DFT results

r²SCAN+rVV10 gives Ag<sub>2</sub>ZnSnTe<sub>3</sub>S [#8] a mass per unit volume of 5.82 g/cm³, a signed distance to the hull of all other phases (positive above) of 100 meV/atom, a cohesive energy of 3.02 eV per atom and a DOS at the Fermi level of 0.01 per eV per atom.
r²SCAN predicts that Mg<sub>2</sub>HfTi<sub>2</sub>N<sub>5</sub> [#71] has a mass per unit volume of 6.34 g/cm³, a signed distance to the hull of all other phases (positive above) of 58 meV/atom and a DOS at the Fermi level of 0.17 per eV per atom.
r²SCAN+U+rVV10 predicts that SrMn<sub>2</sub>F<sub>6</sub> [#62] has a mass per unit volume of 4.05 g/cm³ and a signed distance to the hull of all other phases (positive above) of 12 meV/atom.
r²SCAN predicts that BaAg2SnTe4 [I222] has a mass per unit volume of 5.86 g/cm³, a signed distance to the hull of all other phases (positive above) of 22 meV/atom and a cohesive energy of 3.17 eV per atom.
r²SCAN predicts that TeF<sub>4</sub> [#19] has a mass per unit volume of 4.33 g/cm³, a signed distance to the hull of all other phases (positive above) of -191 meV/atom and a cohesive energy of 3.39 eV per atom. Experiment gives it a density of 4.22 g/cm³ (orthorhombic, single crystal, pycnometry).
r²SCAN gives Cr<sub>3</sub>GaC<sub>2</sub> [#194] a mass per unit volume of 6.33 g/cm³, a signed distance to the hull of all other phases (positive above) of 7 meV/atom, a cohesive energy of 4.81 eV per atom and a DOS at the Fermi level of 0.52 per eV per atom.
r²SCAN gives NbMnPd6 [P4/mmm] a mass per unit volume of 10.81 g/cm³, a signed distance to the hull of all other phases (positive above) of -33 meV/atom, a cohesive energy of 4.73 eV per atom and a DOS at the Fermi level of 0.25 per eV per atom.
r²SCAN predicts that Zn2AsN3 [Cmc21] has a mass per unit volume of 5.97 g/cm³, a signed distance to the hull of all other phases (positive above) of 3 meV/atom and a cohesive energy of 3.46 eV per atom.
GGA-PBEsol gives MnNi<sub>7</sub> [#225] a mass per unit volume of 9.12 g/cm³, a signed distance to the hull of all other phases (positive above) of 9 meV/atom and a DOS at the Fermi level of 1.18 per eV per atom.
r²SCAN+rVV10 gives HfZr [P-6m2] a mass per unit volume of 9.88 g/cm³, a signed distance to the hull of all other phases (positive above) of 33 meV/atom, a cohesive energy of 6.32 eV per atom and a DOS at the Fermi level of 0.68 per eV per atom.
r²SCAN predicts that MnB<sub>4</sub> [#58] has a mass per unit volume of 4.53 g/cm³, a signed distance to the hull of all other phases (positive above) of -34 meV/atom, a cohesive energy of 5.83 eV per atom and a DOS at the Fermi level of 0.05 per eV per atom. In the lab, MnB4 (C2/m) shows a density of 4.45 g/cm³ (X-ray density).
r²SCAN+rVV10 predicts that Ca<sub>3</sub>CdSe<sub>4</sub> [#215] has a mass per unit volume of 3.43 g/cm³, a signed distance to the hull of all other phases (positive above) of 285 meV/atom and a cohesive energy of 4.00 eV per atom.
r²SCAN+rVV10 predicts that ScZr<sub>2</sub>N<sub>3</sub> [#71] has a mass per unit volume of 6.35 g/cm³, a signed distance to the hull of all other phases (positive above) of 2 meV/atom, a cohesive energy of 7.23 eV per atom and a DOS at the Fermi level of 0.25 per eV per atom.
B3LYP gives La7Ag8InO16 [R-3m] a mass per unit volume of 5.87 g/cm³ and a signed distance to the hull of all other phases (positive above) of 30 meV/atom.
r²SCAN predicts that Th<sub>2</sub>SbN<sub>2</sub> [#139] has a mass per unit volume of 8.94 g/cm³, a signed distance to the hull of all other phases (positive above) of -28 meV/atom, a cohesive energy of 6.55 eV per atom and a DOS at the Fermi level of 0.18 per eV per atom. As measured, it has a density of 9.17 g/cm³ (U2N2Sb type, X-ray density).
r²SCAN gives YMoN<sub>3</sub> [#15] a mass per unit volume of 5.06 g/cm³, a signed distance to the hull of all other phases (positive above) of -63 meV/atom and a cohesive energy of 5.94 eV per atom.